[TM] TiRh₂Ge₂ (I4/mmm, tetragonal), (001) plane strained biaxially by +3%, remaining dimensions unchanged: density of states N(E) averaged over approximately EF ± 0.2 eV = 0.679 states/eV per atom